Calculations on CaAg2Se4 [I41/a] with DFT (r2SCAN) yield a mean density of states in a window of roughly ±0.4 eV centred on E$_{F}$ of 0.283 states/eV per atom. Calculations on tetragonal AgAuIr$_{2}$Sn$_{8}$ [No. 139] with r2SCAN+SOC yield a mean density of states in a window of roughly ±0.4 eV centred on E$_{F}$ of 0.392 states/eV per atom. Calculations on tetragonal GaHfV [No. 129] with hybrid DFT (HSE06) yield a mean density of states in a window of roughly ±0.4 eV centred on E$_{F}$ of 0.568 states/eV per atom. With hybrid DFT (HSE06), we obtain for monoclinic Ca$_{2}$CoPt$_{3}$ [No. 12] a mean density of states in a window of roughly ±0.4 eV centred on E$_{F}$ of 0.382 states/eV per atom and a maximum atom-resolved spin moment of 2.074 Bohr magnetons. With r2SCAN-L, we obtain for Fe6BSiGe [P-6] a mean density of states in a window of roughly ±0.4 eV centred on E$_{F}$ of 0.547 states/eV per atom, an electron spin polarization in an energy window around E$_{F}$ of -48.55 % and a maximum atom-resolved spin moment of 2.321 Bohr magnetons. Calculations on Cr2B [I4/mcm] with rMS-RPBEl yield a mean density of states in a window of roughly ±0.4 eV centred on E$_{F}$ of 0.766 states/eV per atom. With DFT (r2SCAN), we obtain for cubic BaO$_{3}$Ta [No. 221] a mean density of states in a window of roughly ±0.4 eV centred on E$_{F}$ of 0.236 states/eV per atom, a shear modulus (VRH average) of 99.66 GPa, an E$_{VRH}$ of 255.7 GPa, an elastic stiffness constant C$_{11}$ of 373.8 GPa, an elastic stiffness constant C$_{12}$ of 107.4 GPa and an elastic stiffness constant C$_{44}$ of 81.97 GPa. Calculations on monoclinic CdCo$_{2}$HfZr [No. 5] with LAK yield a mean density of states in a window of roughly ±0.4 eV centred on E$_{F}$ of 0.821 states/eV per atom.